Computed values

Within r²SCAN+D3(BJ), the MgBe2Zn2S5(11-20) surface [R3m] (7.3 Å thick layer) is found to have an electron affinity of 2.89 eV.

Fe replacing vanadium in Mg2VRh5B2 [P4/mbm] (1 of 4 replaced) was studied in DFT-r2SCAN, where its substitution energy equals 0.26 eV.

Within DFT-r2SCAN, the SrPtZn(11-20) surface [P-6m2] (10.8 Å thick layer) is found to have a theoretical band gap of 0.00 eV.

CaNbBi2O8 [Cmmm] was studied in DFT-PBEsol, where its volume equals 13.8 Å³/atom.